Computed values

IrNiGeSi (Pmn21)
functional: hybrid DFT (HSE06)
calculated band-gap energy: 0.00 eV

Al$_{3}$InS$_{2}$Se$_{4}$ (P1)
functional: DFT (r2SCAN)
avg. distance from In to its 4 NNs: 2.571 angstrom

RbAgZnO2 (I4mm), on the lattice of RbKZnO2
functional: hybrid DFT (HSE06)
calculated band-gap energy: 1.51 eV

MoNi$_{2}$Al (P4/mmm)
functional: hybrid DFT (HSE06)
remark: without LO-TO splitting
highest-frequency Γ mode without LO–TO splitting: 333 cm^-1

Ge$_{5}$S$_{2}$Se$_{2}$Te (R3m)
functional: hybrid DFT (HSE06)
electron effective mass: 0.25 m₀

Ag2Cu (P4/mmm)
functional: r²SCAN-L
electronic density of states near the Fermi level (within about 0.2 eV): 0.291 states/eV per atom

Mg$_{4}$Pt$_{3}$AuGa$_{2}$ (C2), +1% biaxial strain in the (001) plane
functional: PET-OMAD-S (machine-learned potential)
remark: without LO-TO splitting
highest-frequency Γ mode without LO–TO splitting: 283 cm^-1

zinc-blende MgSe (F-43m)
functional: DFT (LDA)
average volume per atom: 25.3 A^3/atom